Simulation summary

ordered WSe1.75S0.25 [#8] / SCAN (remark: doubtful: it includes the strain energy of another functional's geometry) / ΔE_mix vs. P63/mmc WSe2 and P63/mmc WS2: 2.061 meV per atom